DFT results

crystal, space group, theory, result
CaCd2, No. 194, "r2SCAN, for the best-conducting or the mean polarisation", first plasmon energy E_p (best-conducting or mean polarisation) 8.96 eV
Pr2ScRhO6, Pmc21, DFT-r2SCAN, electronic dielectric constant 6.52; min. optical phonon freq. 63 cm-1; highest zone-centre vibrational frequency including the LO shift 687 cm-1; greatest of the three principal refractive indices 2.67; largest principal Born effective charge of Sc 4.93 e
Th2Si, No. 140, DFT-r2SCAN, V/N 27 A^3/atom
Be4Si2O7(OH)2, Cmc21, r2SCAN+rVV10, magnetic moment 0.0 Bohr magnetons per atom